DFT results

According to Boltzmann equation in r2SCAN, triclinic ordered CuIn0.5Al0.5Te0.5S1.5 (P1, #1) has a relative coherence contribution to the lattice thermal conductivity at 300 K (BTE, r2SCAN) of 1.97 %, an anisotropy factor κ_lat(max)/κ_lat(min) at T = 300 K from the BTE with the r2SCAN meta-GGA of 1.17, a smallest principal value of the lattice thermal conductivity tensor at 300 K from the Boltzmann transport equation with r²SCAN of 4.66 W/mK, a r2SCAN BTE mode-averaged phonon linewidth normalized by frequency at 300 K of 3.82 % and a direction-averaged lattice contribution to the thermal conductivity at 300 K from Boltzmann transport theory at the r2SCAN level of 5.04 W/mK.